First-principles data

Formula, Space group, Case, Theory, Calculated band gap [eV]
Al2CdO4, "P-42m, tetragonal", at the lattice parameters of CdGa2O4, DD-r2SCANH, 5.13
K3O4Sb, "P-43n, cubic", -4.5% biaxial strain parallel to (001), TPSSh, 4.10